compound & space group & case & theory & remark & result \\
\hline
Hf1 N1 Zr1 (11-20) surface & #156 & 4.8 Å film & hybrid DFT (HSE06) & - & density of states within about 0.2 eV of the Fermi energy 0.643 states/eV per atom \\
Au5Al & - & (10-10) film, about 13 Å thick ({11-20} on the underlying hexagonal axes) & hybrid DFT (HSE06) & - & density of states within about 0.2 eV of the Fermi energy 0.274 states/eV per atom \\
Co1 Ni2 Zn1 (100) surface & #139 & 5.3 Å film & DFT (r2SCAN) & - & density of states within about 0.2 eV of the Fermi energy 0.716 states/eV per atom; spin polarisation near the Fermi level -47.45 %; highest spin magnetic moment among all atomic sites 2.120 μ_B \\
Cu1 Ga4 Pt1 (101) surface & #123 & 6.7 Å film & DFT (r2SCAN) & - & density of states within about 0.2 eV of the Fermi energy 0.276 states/eV per atom \\
Al2 Co1 Cu1 Ru2 & #123 & - & vdW-DF2 & - & density of states within about 0.2 eV of the Fermi energy 1.063 states/eV per atom \\
Heusler MnFe2Al (110) surface & #225 & 6.0 Å film & vdW-DF-cx & not the ground state & density of states within about 0.2 eV of the Fermi energy 1.653 states/eV per atom; spin polarisation near the Fermi level 14.25 %; highest spin magnetic moment among all atomic sites 1.737 μ_B \\
Fe1 Pd1 Zr2 (110) surface & #123 & 9.0 Å film & DFT-PBEsol & - & density of states within about 0.2 eV of the Fermi energy 0.863 states/eV per atom; spin polarisation near the Fermi level -1.19 %; highest spin magnetic moment among all atomic sites 0.670 μ_B \\
Mg2 Pt1 Sn1 (0001) surface & #194 & 16.9 Å film & DFT (LDA) & doubtful & density of states within about 0.2 eV of the Fermi energy 0.310 states/eV per atom \\
Mo1 Nb2 V1 (110) surface & #216 & 8.9 Å film & DFT (r2SCAN) & - & density of states within about 0.2 eV of the Fermi energy 1.068 states/eV per atom \\
Ir1 Pt1 Sc2 (110) surface & #123 & 9.1 Å film & HISS & doubtful & density of states within about 0.2 eV of the Fermi energy 0.524 states/eV per atom \\
Au2 Bi1 Sr2 & - & (110)-oriented film, about 14 Å thick (on the ordered crystal's own axes), with Ba for the outermost Sr & HISS & - & density of states within about 0.2 eV of the Fermi energy 0.264 states/eV per atom \\
YIr2B2 & Fddd & (010) surface, 6.9 Å film & r2SCAN+SOC & - & density of states within about 0.2 eV of the Fermi energy 0.432 states/eV per atom \\
PrFe2Si2 & I4/mmm & (101) surface, 7.3 Å film & DFT-PBEsol & - & density of states within about 0.2 eV of the Fermi energy 1.932 states/eV per atom; spin polarisation near the Fermi level 42.77 %; highest spin magnetic moment among all atomic sites 1.801 μ_B \\
C4 Hf2 Ta1 V1 (11-20) surface & #166 & 7.9 Å film & HLE17 & - & density of states within about 0.2 eV of the Fermi energy 0.291 states/eV per atom \\
Si6 V2 W1 (001) surface & #21 & 6.4 Å film & DFT (r2SCAN) & - & density of states within about 0.2 eV of the Fermi energy 0.870 states/eV per atom \\
Bi1 Ni1 Sn1 & - & (11-20)-oriented film, about 8 Å thick (on the ordered crystal's own axes), with Sb for the outermost Sn & DFT-PBEsol & doubtful & density of states within about 0.2 eV of the Fermi energy 0.452 states/eV per atom \\